First-principles data

BiSb3Se3Te3 (R3m, #160); GW (G₀W₀@PBE); calculated direct band gap 0.305 eV
ZrSiC2 (P3m1); LAK (remark: doubtful: it includes the strain energy of another functional's geometry); enthalpy of formation -0.13 eV atom⁻¹